MgWO4 in Cmcm; r2SCAN; net magnetic moment 0.0 μB per atom